At the r²SCAN+rVV10 level, a freestanding HfO2 membrane with (111) faces and 3 cation layers, derived from the monoclinic P21/c polymorph (after in-plane lattice relaxation, areas referred to the as-cut slab, bare surfaces) (remark: not checked against measurements) shows a layer-averaged bond length for cation layer 1 (layer 1 outermost, both faces averaged) of 2.086 Å and a layer-averaged bond length for cation layer 2 (layer 1 outermost, both faces averaged) of 2.103 Å.
At the r²SCAN+rVV10 level, a free-standing (211) film of 5 cation layers cut from antipolar orthorhombic (Pbca) ZrO2 (indexed on a 10.1 × 5.3 × 5.1 Å cell, at -1.5% biaxial strain, bare) (remark: not checked against measurements) shows a layer-averaged bond length for cation layer 1 (layer 1 outermost, both faces averaged) of 2.117 Å, a layer-averaged bond length for cation layer 2 (layer 1 outermost, both faces averaged) of 2.138 Å and a layer-averaged bond length for cation layer 3 (layer 1 outermost, both faces averaged) of 2.138 Å.